Calculated properties

[revTPSS] Sc2AsN (space group P4/mmm) (remark: doubtful: it includes the strain energy of another functional's geometry): excess enthalpy over a mechanical mixture of Fm-3m ScN and Fm-3m ScAs = 537.4 meV/atom